Computed values

Within TASK, an O vacancy with added H near the interface of amorphous ZrO2 on amorphous Al2O3 (0.1 Å into the amorphous Al2O3 from interface 1) (remark: one site in one model; a metastable level in HSE06; the passivant doesn't stay bonded at the defect; a nearby site is lower; a lower state of another sort isn't counted; includes a wider rearrangement of the stack; the same calculation in HSE06 missed its lab check) is found to have a (+3/+2) charge transition level above the VBM of amorphous ZrO2 of 4.18 eV.
Within HISS, O vacancy near the amorphous ZrO2/amorphous SiO2 interface (site in the amorphous SiO2 film, 0.3 Å off interface 2, bonds to 1 silicon and 2 zirconium) (remark: one site in one model; includes a wider rearrangement of the stack; the same calculation in HSE06 missed its lab check) is found to have a (+2/0) charge transition level above the VBM of amorphous ZrO2 of 4.83 eV.